Calculated properties

lithium barium aluminum germanide (LiBa2AlGe2) in Ibam | DFT (r2SCAN) | R(450 nm) 49 % | R(550 nm) 46 % | R(633 nm) 46 % | R(650 nm) 46 %
Sn5SbTe4 in I4/mmm | r2SCAN+rVV10 | ρλ along the worst axis 58.3 ×10⁻¹⁶ Ω m²